Compound	System	Functional	Remark	⁶⁷Zn quadrupole coupling constant (C_Q) [MHz]	η_Q
a-InGaZnO₄ (low density, 4.75 g/cc)	Zn atom (bonded to 3 O and 1 H; to 3 O without the defect; 1.73 Å from the defect) at interstitial H (charge -1; as H on metal; nearest metals Ga at 1.7 Å, Zn at 1.7 Å, Zn at 3.4 Å, In at 3.6 Å and Zn at 3.6 Å)	DFT-r2SCAN	such values missed their lab check; a learned potential made the glass; usually not the lowest form at this charge	-29.6	0.69